Calculated properties

hybrid DFT (HSE06) gives Sr3SbAs (space group Pmmn) a calculated least direct gap of 1.44 eV, a calculated band gap with spin-orbit coupling of 1.34 eV and a calculated least direct gap with spin-orbit coupling of 1.36 eV.
DFT (r2SCAN) gives TaNb6Pd (space group Pm-3) a colour CIELAB (L*) of 85, a colour CIELAB (a*) of 1, a colour CIELAB (b*) of 5 and a colour CIELAB (C*) of 5.
DFT (r2SCAN) predicts that NiPtScY (space group #216) has a unscreened plasma energy of free electrons of 5.99 eV, a lowest plasmon of 12.28 eV, a plasmonic quality −ε1/ε2 at 633 nm of 0.38, a sunlight absorbed by an opaque piece of 40 %, a daylight through a 10 nm film of 45 % and a mean interband ε2 from 800 to 2500 nm of 14.
r²SCAN+rVV10 predicts that K$_{4}$Pa$_{3}$Te$_{8}$Zr (space group #166) has a mean Bader basin volume (K) of 22.0 Å³, a mean Bader basin volume (Pa) of 24.3 Å³, a mean Bader basin volume (Zr) of 18.0 Å³ and a mean Bader basin volume (Te) of 46.3 Å³.